First-principles data

Sc₄In₄N (P4/mmm) / r2SCAN meta-GGA / bulk resistivity at room temperature: 25.2 uOhm cm
Hf₃TiB₂C₃ (P3m1) / r2SCAN meta-GGA / bulk resistivity at room temperature: 20.8 uOhm cm
Nb₄MoBe₂Si (I4/mcm) / DFT (PBEsol) / bulk resistivity at room temperature: 57.6 uOhm cm
V₅MoN₆ (P6̄2m) / r2SCAN meta-GGA / bulk resistivity at room temperature: 11.2 uOhm cm
Hf3O (P-31m) / r2SCAN meta-GGA / bulk resistivity at room temperature: 52.5 uOhm cm
DyCuZnGa2 (I4mm) / r2SCAN meta-GGA / bulk resistivity at room temperature: 14.8 uOhm cm
PdAs₃ (Im3̄) / r2SCAN meta-GGA / bulk resistivity at room temperature: 63.3 uOhm cm
Dy₂RhAg (Fm3̄m) / r2SCAN meta-GGA / bulk resistivity at room temperature: 15.0 uOhm cm
ScTaB₄ (Immm) / r2SCAN meta-GGA / bulk resistivity at room temperature: 7.1 uOhm cm
LiNbGa₂ (P4/mmm) / r2SCAN meta-GGA / bulk resistivity at room temperature: 10.4 uOhm cm
Ti₂AlC MAX phase / r2SCAN meta-GGA / bulk resistivity at room temperature: 11.1 uOhm cm; vs experiment: resistivity = 22.6 μΩ cm (298 K, electrical conductivity)
Li₂Pd₄As (P4/mmm) / r2SCAN meta-GGA / bulk resistivity at room temperature: 27.7 uOhm cm
Li₂PtAg₂ (R3̄m) / r2SCAN meta-GGA / bulk resistivity at room temperature: 4.0 uOhm cm
HfNbBi₂ (P4/nmm) / r2SCAN meta-GGA / bulk resistivity at room temperature: 16.3 uOhm cm
Sm₂BiTe (R3̄m) / r2SCAN meta-GGA / bulk resistivity at room temperature: 28.9 uOhm cm
TaNb₂Sn (Ama2) / r2SCAN meta-GGA / bulk resistivity at room temperature: 165.4 uOhm cm
Ta₉W (Cmmm) / DFT (PBEsol) / bulk resistivity at room temperature: 15.5 uOhm cm
NbMoSi₄ (P4/mmm) / r2SCAN meta-GGA / bulk resistivity at room temperature: 18.2 uOhm cm
DyPtAl (Pnma) / r2SCAN meta-GGA / bulk resistivity at room temperature: 33.9 uOhm cm
CaZn2Al2Ge2 (P-3m1) / r2SCAN meta-GGA / bulk resistivity at room temperature: 37.4 uOhm cm
HfAu₄ (I4/m) / r2SCAN meta-GGA / bulk resistivity at room temperature: 17.0 uOhm cm
Ti₃Ag₃C₂ (R3̄m) / r2SCAN meta-GGA / bulk resistivity at room temperature: 16.9 uOhm cm
Ti₅Si₂C₃ MAX phase / DFT (PBEsol) / bulk resistivity at room temperature: 15.5 uOhm cm
half-Heusler MgCuSb (F-43m) / r2SCAN meta-GGA / bulk resistivity at room temperature: 25.9 uOhm cm
CaYAlGe₂ (Pnma) / r2SCAN meta-GGA / bulk resistivity at room temperature: 31.1 uOhm cm
Hf₃RuOs₂ (Cmmm) / r2SCAN meta-GGA / bulk resistivity at room temperature: 4.8 uOhm cm
TiNbB₄ (Immm) / r2SCAN meta-GGA / bulk resistivity at room temperature: 6.0 uOhm cm
Hf4Si3AsTe4 (Pmm2) / r2SCAN meta-GGA / bulk resistivity at room temperature: 17.9 uOhm cm
Hf₂O (Pnnm) / r2SCAN meta-GGA / bulk resistivity at room temperature: 26.2 uOhm cm
MgHfAgB3 (P-3m1) / DFT (PBEsol) / bulk resistivity at room temperature: 11.9 uOhm cm
Mg₄PdCu (I422) / DFT (PBEsol) / bulk resistivity at room temperature: 6.0 uOhm cm
TiVB₄ (P6/mmm) / r2SCAN meta-GGA / bulk resistivity at room temperature: 8.0 uOhm cm